Simulation summary

Tl2InBr3 [Cmcm] | r²SCAN+rVV10 | volume: 32.4 Å³/atom
KNaPdC2 [#156] | r²SCAN | volume: 21.4 Å³/atom